optB86b-vdW on r²SCAN geometries gives Cr on Si's site in TaSi2 (space group P6222) a local magnetic moment on Cr of 2.29 Bohr magnetons.
DFT (r2SCAN) predicts that Cr in an interstitial position (Crᵢ) in hexagonal vanadium aluminum carbide (space group No. 194) has a local magnetic moment on Cr of 1.33 Bohr magnetons, a relaxation volume of 13.8 Å^3, a nearest Cr–Al separation of 2.19 Å and a nearest Cr–V separation of 2.46 Å.